First-principles data

[r2SCAN] Nb3Se (No. 223) (remark: without LO-TO splitting): top zone-centre optical mode = 269 1/cm
[SevenNet-0 (machine-learned potential)] Hf2GaSb3 (P-4m2), at 3 GPa (remark: without LO-TO splitting): top zone-centre optical mode = 190 1/cm
[PBEsol] HfOsCoGa (No. 216) (remark: without LO-TO splitting): top zone-centre optical mode = 209 1/cm
[PET-OMat-S (machine-learned potential)] Sr3Ag2Zn2P4 (No. 164) (remark: without LO-TO splitting): top zone-centre optical mode = 281 1/cm